Simulation summary

Calculations on ScCuGa2 (Cmcm) with r2SCAN yield a minimum copper–gallium bond distance d_min of 2.35 Å and a minimum scandium–copper bond distance d_min of 2.91 Å. With r2SCAN, we obtain for Sr5Mg4Al (P4/mmm) a minimum strontium–aluminum bond distance d_min of 3.46 Å and a minimum strontium–magnesium bond distance d_min of 3.62 Å. With r2SCAN+U, we obtain for TlPuWO6 (Imma) a minimum tungsten–oxygen bond distance d_min of 1.91 Å, a minimum plutonium–oxygen bond distance d_min of 2.12 Å and a minimum thallium–oxygen bond distance d_min of 2.71 Å. Calculations on SrGa2Te4 (I4/m) with r2SCAN+rVV10 yield a minimum gallium–tellurium bond distance d_min of 2.64 Å and a minimum strontium–tellurium bond distance d_min of 3.34 Å. With r2SCAN+rVV10, we obtain for La8SnAs5 (I-4) a minimum lanthanum–arsenic bond distance d_min of 3.01 Å and a minimum lanthanum–tin bond distance d_min of 3.22 Å. With r2SCAN+rVV10, we obtain for C2H6BF4N5 (P-1) a minimum hydrogen–nitrogen bond distance d_min of 1.01 Å, a minimum carbon–nitrogen bond distance d_min of 1.31 Å and a minimum boron–fluorine bond distance d_min of 1.40 Å. Calculations on YIr2 (P63/mmc) with r2SCAN yield a closest Ir–Ir contact distance of 2.62 Å and a minimum yttrium–iridium bond distance d_min of 3.10 Å. Calculations on TbNi12B6 (R-3m) with r2SCAN yield a minimum nickel–boron bond distance d_min of 2.02 Å and a minimum terbium–nickel bond distance d_min of 3.04 Å.